With HSE06 hybrid DFT, we obtain for CuKCl3 (space group C2/m, No. 12) a max. atomic moment of 0.60 Bohr magnetons and a saturation magnetisation μ_0M_s of 0.00 T.
With DD-r2SCANH with spin-orbit coupling, we obtain for Ba2B6O11 (space group Fdd2) a calculated band gap of 9.32 eV.
Calculations on CuLaOS (space group P4/nmm, No. 129) with HSE06 hybrid DFT yield a calculated E_g^dir of 2.87 eV. In experiments on CuLaOS (P4/nmm), the band gap is 3.1 eV (ZrCuSiAs type).
With r2SCAN meta-GGA, we obtain for CuMgAs (space group P-62m, No. 189) a magnetic moment of 0.00 μB/atom.